PET-OMat-S (machine-learned potential) run on CoFe (space group P2/c) finished: formation energy = 0.0 eV/atom
GGA-PBEsol run on KSbS2 (space group C2/c) finished: formation energy = -0.8 eV/atom
PBE+D3(BJ) run on ZnSiCS (space group R3m) (remark: doubtful: it includes the strain energy of another functional's geometry) finished: formation energy = -0.2 eV/atom
LAK run on Mo3Al3Si2Ge (space group C2) (remark: doubtful: it includes the strain energy of another functional's geometry) finished: formation energy = -0.3 eV/atom